Simulation summary

* bare TiN(100), Mo(CO)6 adsorbed on a full inhibitor layer of ethanol (bound by EtOH → C2H5O* + ½ H2; 6.7 per nm²), less one molecule per cell,, 1.78 nm² cell: rev-vdW-DF2//r2SCAN+rVV10 (remark: not checked against measurements) molecular adsorption energy (negative if bound) -0.45 eV
* Si(100)-(2×1), with one H on each dimer atom, carrying the product of Mo(cht)(CO)3 → Mo(cht)(CO)2* + CO, reaction Mo(cht)(CO)2* + H2 → MoH(CO)2(cht·H)* (and then MoC9H10O2 leaves to the gas), 1.18 nm² cell: r2SCAN+rVV10 length of the new H-C bond in the product 1.15 Å, length of the new Mo-H bond in the product 1.73 Å
* amorphous HfO2 surface with an OH density of 6.7 nm⁻² and chemisorbed O-Ru(EtCp)* formed when Ru(EtCp)(dmpd) reacts at O-H* and releases Hdmpd, H2 adsorbed, 1.19 nm² cell: HSE06-D3(BJ)//r2SCAN+rVV10 (remark: not checked against measurements; one patch of a glass that a learned potential made; the reference surface relaxed to a lower form) molecular adsorption energy (negative if bound) -0.23 eV
* α-cristobalite SiO2(101) with a surface NH2 density of 4.9 nm⁻², tricarbonyl(trimethylenemethane)ruthenium adsorbed, 1.63 nm² cell, gas at 10 Pa: transition-state theory on optB88-vdW//r2SCAN+rVV10 (remark: not checked against measurements; the slab has a lower form; the surface is metastable, as it has a lower form) log10 of the equilibrium fractional coverage by the intact molecule, ignoring reactions (250 °C) -7.2
* clean (0001) facet of Ru, reaction C6H9* + H2O → BuCCH + OH* at a full inhibitor layer of 1-hexyne (bound by BuCCH → C6H9* + ½ H2; 6.3 per nm²), 1.57 nm² cell, gas at 10 Pa: transition-state theory on optB88-vdW//r2SCAN+rVV10 (remark: r2SCAN+rVV10 missed its lab check on layers' densities and losses; a higher saddle may lie on the way; a lower path may exist; other bonds change too) log10 of the reverse rate constant in s⁻¹ (250 °C) 5.4
* amorphous Ta2O5 at an OH density of 4.7 per nm² with adsorbed Ru(chd)(CO)2*, formed by loss of CO from Ru(chd)(CO)3, reaction Ru(chd)(CO)2* + H2 → RuH(CO)2(chd·H)* (and then RuC8H10O2 leaves to the gas), 1.27 nm² cell: optB88-vdW//r2SCAN+rVV10 (remark: not checked against measurements; a higher saddle may lie on the way; a lower path may exist; one patch of a glass that a learned potential made; the precursor's own reaction is doubtful; the saddle may be that of another motion; the slab has a lower form) activation barrier (from the adsorbed state) 0.82 eV, transition-state energy (relative to the separated reactants) 0.70 eV
* non-crystalline Si3N4 with 4.3 surface NH2 and 4.3 surface NH per square nanometer, reaction N-H* + Ru(dmpd)2 → N-Ru(dmpd)* + Hdmpd (Ru(dmpd)2 = bis(2,4-dimethylpentadienyl)ruthenium), 1.16 nm² cell, gas at 10 Pa: transition-state theory on HSE06-D3(BJ)//r2SCAN+rVV10 (remark: r2SCAN+rVV10 missed its lab check on sticking probabilities; an upper limit; its edge-sharing tetrahedra may be unusually reactive; one patch of a glass that a learned potential made; the slab has a lower form) log10 of the net rate per site in s⁻¹, ignoring competing reactions (150 °C) -5.1, log10 of the net rate per site in s⁻¹, ignoring competing reactions (250 °C) -4.5
* amorphous WO3 with 4.1 OH per nm² (a model of tungsten's native oxide), carrying the product of O-H* + Ru(C6H6)(chd) → O-Ru(C6H6)(chd·H)*, reaction Ru(C6H6)(chd·H)* + H2 → RuH(C6H6)* + chd·H2, 1.46 nm² cell: optB88-vdW//r2SCAN+rVV10 (remark: not checked against measurements; one patch of a glass that a learned potential made) reaction energy (from the separated reactants to the separated products) 0.12 eV
* clean (110) facet of W, HfCl4 adsorbed on a full inhibitor layer of (3-aminopropyl)triethoxysilane (bound by APTES → SiC7H18NO2* + C2H5O*; 1.3 per nm²), less one molecule per cell,, 1.48 nm² cell: transition-state theory on optB88-vdW//r2SCAN+rVV10 (remark: not checked against measurements; with estimated vibrations) Arrhenius activation energy of molecular desorption (250 °C) 2.92 eV, log10 of the rate constant of molecular desorption in s⁻¹ (150 °C) -16.5, log10 of the rate constant of molecular desorption in s⁻¹ (250 °C) -9.9, log10 of the rate constant of molecular desorption in s⁻¹ (350 °C) -5.3
* model Ru native oxide: disordered RuO2 overlayer on Ru(0001), 3.8 OH per nm², reaction Mo(NMe2)4 → C8H23MoN4* + H* (by C-H scission; Mo(NMe2)4 = tetrakis(dimethylamido)molybdenum), 1.57 nm² cell: rev-vdW-DF2//r2SCAN+rVV10 (remark: r2SCAN+rVV10 missed its lab check on barriers; includes a change of the surface's moments; includes a rearrangement of the surface; its electronic state is in doubt; one patch of a glass that a learned potential made) activation barrier (from the adsorbed state) 0.96 eV
* clean (111) facet of Cu, bis(hexafluoroacetylacetonato)copper adsorbed on a full inhibitor layer of aniline (bound by aniline → C6H6N* + ½ H2; 5.4 per nm²), less one molecule per cell,, 1.48 nm² cell: transition-state theory on rev-vdW-DF2//r2SCAN+rVV10 (remark: not checked against measurements; crowded by its periodic images; with estimated vibrations) Arrhenius activation energy of molecular desorption (250 °C) 0.82 eV, log10 of the rate constant of molecular desorption in s⁻¹ (150 °C) 9.0, log10 of the rate constant of molecular desorption in s⁻¹ (250 °C) 10.9, log10 of the rate constant of molecular desorption in s⁻¹ (350 °C) 12.1
* clean (110) facet of Mo, reaction [C6H13S]* + MoCl5 → Cl* + [C6H13S]MoCl4* at a full inhibitor layer of hexanethiol (bound by HexSH → C6H13S* + ½ H2; 5.9 per nm²), less one molecule per cell,, 1.54 nm² cell: rev-vdW-DF2//r2SCAN+rVV10 (remark: not checked against measurements; the reference layer relaxed to a lower form; the top may be a constrained point on the way into the layer) transition-state energy (relative to the separated reactants) -0.28 eV
* clean (0001) facet of Co, reaction Hf(OiPr)4 → C12H27HfO4* + H* (by C-H scission; Hf(OiPr)4 = tetraisopropoxohafnium), 1.47 nm² cell, gas at 10 Pa: transition-state theory on rev-vdW-DF2//r2SCAN+rVV10 (remark: this method missed its lab check on sticking probabilities; assumes that the H is carried off; with estimated vibrations) log10 of the net rate per site in s⁻¹, ignoring competing reactions (150 °C) 4.0, log10 of the net rate per site in s⁻¹, ignoring competing reactions (250 °C) 4.1, log10 of the net rate per site in s⁻¹, ignoring competing reactions (350 °C) 4.0, log10 of the net rate per site in s⁻¹, ignoring competing reactions (450 °C) 3.6
* bare amorphous Al2O3, reaction Ru(tmm)(CO)3 → Ru(tmm)(CO)2* + CO (Ru(tmm)(CO)3 = tricarbonyl(trimethylenemethane)ruthenium) at a full inhibitor layer of (dimethylamino)trimethylsilane (bound by SiMe3(NMe2) → SiC4H12N* + CH3*; 0.9 per nm²), 1.11 nm² cell, gas at 10 Pa: transition-state theory on optB88-vdW//r2SCAN+rVV10 (remark: not checked against measurements; an unconfirmed saddle; one patch of a glass that a learned potential made; with estimated vibrations) Arrhenius activation energy of the reaction from the adsorbed state (250 °C) 1.45 eV, log10 of the rate constant of the reaction from the adsorbed state in s⁻¹ (250 °C) -1.1, log10 of the reverse rate constant in s⁻¹ (250 °C) 11.6, log10 of the reaction probability per collision (250 °C) -9.1
* bare TiC(100), reaction [C4H9S]* + Ru(EtCp)2 → EtCp* + [C4H9S]Ru(EtCp) (Ru(EtCp)2 = bis(ethylcyclopentadienyl)ruthenium) at a full inhibitor layer of butanethiol (bound by BuSH → C4H9S* + H*; 2.5 per nm²), 1.21 nm² cell: rev-vdW-DF2//r2SCAN+rVV10 (remark: not checked against measurements; from a constrained structure, not a true saddle) transition-state energy (relative to the separated reactants) 2.45 eV, activation barrier (from the adsorbed state) 3.38 eV
* bare Pt(111), H2O adsorbed on a full inhibitor layer of acetylacetone (enol) (bound by Hacac → C5H7O2* + ½ H2; 2.4 per nm²), 1.67 nm² cell: transition-state theory on rev-vdW-DF2//r2SCAN+rVV10 (remark: r2SCAN+rVV10 missed its lab check on layers' densities and losses) log10 of the rate constant of molecular desorption in s⁻¹ (150 °C) 12.7
* wurtzite CoO(0001) with 5.7 bridging OH per nm² (a model of cobalt's native oxide), reaction Mo(C6H6)2 → Mo(C6H6)* + C6H6, 1.40 nm² cell, gas at 10 Pa: transition-state theory on optB88-vdW//r2SCAN+rVV10 (remark: r2SCAN+rVV10 missed its lab check on sticking probabilities; a lower path may exist; a structure isn't fully relaxed; this method nearly closes the oxide's gap) log10 of the reaction probability per collision (250 °C) -3.7
* bare Cu(111) versus amorphous HfO2 with 6.7 F per nm², initial uptake of (cyclopentadienyl)tris(dimethylamido)hafnium with no inhibitor, precursor at 10 Pa: transition-state theory on r2SCAN+rVV10 (no better than guessing on published processes) (remark: this method missed its lab check on sticking probabilities; first steps on ideal surfaces, not a film's selectivity; one patch of a glass that a learned potential made; the slab has a lower form; this approach missed its lab check on selectivity; uptake on Cu(111) may be too high; uptake on fluorinated HfO2 may be too high) log10 of the uptake rate on Cu(111) over that on fluorinated HfO2 (150 °C) 0.0, log10 of the uptake rate on Cu(111) over that on fluorinated HfO2 (250 °C) -0.1
* bare C54 TiSi2(001) surface, H2 adsorbed on a full inhibitor layer of pyridine (bound by pyridine → C5H4N* + H*; 3.8 per nm²), 1.57 nm² cell: r2SCAN+rVV10 (remark: the slab has a lower form) change in the cell's dipole moment on adsorption (positive if its positive end points outward) 0.01 e Å, change in work function on adsorption -0.01 eV, zero-point correction to the adsorption energy 0.15 eV, harmonic entropy of adsorption (250 °C, 1 bar) -123 J/(mol K)
* distorted cubic TaN(100), bare, reaction SiMe2(NMe2)2 → SiMe2(NMe2)* + NMe2* (SiMe2(NMe2)2 = bis(dimethylamino)dimethylsilane), 1.54 nm² cell: r2SCAN+rVV10 (remark: a structure isn't fully relaxed; the ideal slab's distortion is peculiar to this cell) Bader charge of the reacting Ta atom at the transition state 1.96 e, Bader charge of the reacting Si atom at the transition state 2.98 e, Bader charge of the reacting N atom at the transition state -1.19 e
* H-terminated 4H-SiC(0001) (one H per surface Si atom), reaction Si-H* + Hf(MeCp)2Me(OMe) → Si-Hf(MeCp)2(OMe)* + CH4 (Hf(MeCp)2Me(OMe) = methoxo(methyl)bis(methylcyclopentadienyl)hafnium), 0.98 nm² cell, gas at 10 Pa: transition-state theory on optB88-vdW//r2SCAN+rVV10 (remark: r2SCAN+rVV10 missed its lab check on sticking probabilities; a lower path may exist; on the hexagonally stacked one of this polytype's two terraces) Arrhenius activation energy of the reaction from the adsorbed state (250 °C) 2.32 eV, log10 of the rate constant of the reaction from the adsorbed state in s⁻¹ (250 °C) -10.7, log10 of the reverse rate constant in s⁻¹ (250 °C) -3.3, log10 of the reaction probability per collision (250 °C) -21.5